compound; symmetry; case; theory; remark; result
AlN; -; (B_{Al} + Sc_{Al}) complex, charge +1, spin 1/2, about Cs symmetry, nucleus: N with 3 Al at 1.89 to 1.93 Å, with the most spin; r²SCAN on HSE06 geometries; in a test radical the isotropic part was over 25% off the all-electron value; "¹⁴N Fermi contact hyperfine constant 47.6 MHz; dipolar hyperfine coupling T of ¹⁴N (A∥ = A_iso + 2T) 36.2 MHz"
h-BN; #194; (N_{B} + V_{B}) complex, at the measured lattice, charge -2, spin 1/2, about C1 symmetry, nucleus: N with 1 N at 1.29 Å and 1 B at 1.43 Å, 1.29 Å from the atom with the most spin; PBEsol on HSE06 geometries; -; "¹⁴N Fermi contact hyperfine constant 1.42 MHz; dipolar hyperfine coupling T of ¹⁴N (A∥ = A_iso + 2T) 12.4 MHz; quadrupolar coupling constant C_Q for nitrogen-14 -5.20 MHz; net spin within the atom's Voronoi cell 0.242 electrons"
GaN; -; (Sc_{Ga} + V_{N}) complex, charge -1, spin 1, about Cs symmetry, nucleus: N with 4 Ga at 1.94 to 2.00 Å, 3.14 Å from the atom with the most spin; DD-PBE0 on HSE06 geometries; the ground state is unsure; "¹⁴N Fermi contact hyperfine constant 20.7 MHz; dipolar hyperfine coupling T of ¹⁴N (A∥ = A_iso + 2T) 1.72 MHz; quadrupolar coupling constant C_Q for nitrogen-14 0.34 MHz; net spin within the atom's Voronoi cell 0.085 electrons"